crystal  space group  case  theory  remark  result
SnAl2BaO6  I-42m  -  HSE06@PBE  -  calculated band gap 2.35 eV
ZrSSe  P3m1  uniaxially strained by +2.4% along [11-20]  optB88-vdW  -  volume 24.6 Å³/atom
MgCdSn8Se10  P3m1  -  DFT-PBEsol  -  formation energy -0.38 eV/atom
tantalum nitride (TaN)  P-6m2  at the lattice parameters of WN  PET-OMAD-S (machine-learned potential)  -  elastic constant C44 220.8 GPa
Ti3HfSi4  Pm  Pm ordered phase, 30% dissimilar pairs  DFT-PBEsol  doubtful: it includes the strain energy of another functional's geometry  formation energy -0.85 eV/atom
YLuO3  P3m1  -  DFT-HSE06  -  calculated smallest direct gap 5.790 eV
hafnium carbide (HfC)  P63mc  -  DFT-r2SCAN  doubtful  static dielectric constant 18.7
LiPO2  R-3m  -  MS2  doubtful: it includes the strain energy of another functional's geometry  formation energy -1.07 eV/atom